First-principles data

Q: What does DFT-r2SCAN give for tetragonal RhPt$_{2}$Zn in No. 123?
A: The ab-plane electron-phonon resistivity at 300 K is 9.045 μΩ-cm, the 300 K lattice-scattering resistivity along c is 11.02 μΩ-cm, the EPC constant λ is 0.331 and the electron MFP at 300 K is 8.671 nm.

Q: What does DFT-r2SCAN give for tetragonal SrZn$_{2}$GaSi in No. 107?
A: The ab-plane electron-phonon resistivity at 300 K is 13.10 μΩ-cm, the 300 K lattice-scattering resistivity along c is 28.61 μΩ-cm, the EPC constant λ is 0.368 and the electron MFP at 300 K is 12.51 nm.